Ba2BiNbO6 (R3), neutral Nb interstitial, 30-atom cell, from the pure elements
functional: optB88-vdW
remark: doubtful: it includes the strain energy of another functional's geometry
ΔEf: 1.02 eV

Pt2Cu (No. 2), neutral missing Cu atom (next to 4 Cu and 8 Pt), Pt-rich environment, 36 atoms per supercell
functional: SevenNet-l3i5 (machine-learned potential)
ΔEf: 0.75 eV

InGa5Al2P8 (No. 6), neutral missing Ga atom (site 3 of 5), pure-element reservoirs, 32-atom supercell
functional: hybrid DFT (HSE06)
remark: doubtful: it includes the strain energy of another functional's geometry
ΔEf: 5.28 eV

Co3Cu3S8 (No. 166), neutral missing S atom (next to 2 Co and 2 Cu), pure-element reservoirs, 28-atom supercell
functional: DFT (r2SCAN)
ΔEf: 1.36 eV